formula	symmetry	case	method	remark	result
ZrSi2-type hafnium digermanide (100) surface	-	3.8 Å thin film	HSE06	doubtful: it includes the strain energy of another functional's geometry	surface energy per unit area 1.61 J/m2
MnBiS2Br	C2/m	(100) surface, 18.7 Å film	HSE06	not the ground state	calculated VBM–CBM gap 1.26 eV